First-principles data

orthorhombic Mg₂CdSTe₂ in C222, #21; r2SCAN; frequency of the lowest Γ-point optical mode (negative values denote imaginary frequencies): 24.99 cm-1
RhPtZnSn in Pmmm; BLYP; average DOS within approximately ±0.2 eV of the Fermi level: 0.387 states/eV per atom
orthorhombic Mo₂NbTa₄ in Cmmm, #65; r2SCAN; average DOS within approximately ±0.4 eV of the Fermi level: 0.855 states/eV per atom; maximum zone-centre phonon frequency ω_max of the modelled cell: 313.0 cm-1; E_mix (ref. Ta₄Nb₃ and Ta₄Mo₃, both P6/mmm): -5.634 meV per atom
orthorhombic Al₃Ru₄Ta in Pmmm, #47; r2SCAN; average DOS within approximately ±0.2 eV of the Fermi level: 0.517 states/eV per atom
rhombohedral GaTa₂C in R3m, #160; HSE06; average DOS within approximately ±0.2 eV of the Fermi level: 0.287 states/eV per atom; mean Fermi velocity ⟨vF⟩: 6.613 10⁵ m/s
shandite-type In₂Ni₃Se₂; r2SCAN; average volume per atom: 17 Å3/atom
orthorhombic Ba₄AsCl₅ in Immm, #71; N12; mean high-frequency relative permittivity: 3.705; static refractive index n(0) averaged over directions: 1.925
ScInAl2N4 in R-3m, -3.6% biaxial strain in the (0001) plane; HSE06; computed band gap: 2.3 eV
Ga2AlPAs2 in P3m1, +1.5% biaxial strain in the (0001) plane; RS-DDH; computed band gap: 1.5 eV
Ir2MgAl in P4/mmm; BLYP (remark: without LO-TO splitting); highest Γ-point phonon frequency: 350 cm-1
trigonal AlGa₂N₂P in P3m1, #156; r2SCAN; average DOS within approximately ±0.2 eV of the Fermi level: 0.059 states/eV per atom; directionally averaged bare plasma frequency: 1.720 eV; bare in-plane plasma frequency ωp,ab: 1.876 eV; direction-averaged ρλ: 88.33 10⁻¹⁶ Ω m²; product of resistivity and electron mean free path in the ab plane: 70.85 10⁻¹⁶ Ω m²; product of resistivity and electron mean free path along the c direction: 174.3 10⁻¹⁶ Ω m²
MgO (magnesium oxide), +2% uniaxial strain along [001], other dimensions held; CAM-B3LYP; computed band gap: 9.7 eV [expt.: unstrained MgO (cubic, Fm-3m): band gap = 7.5 eV]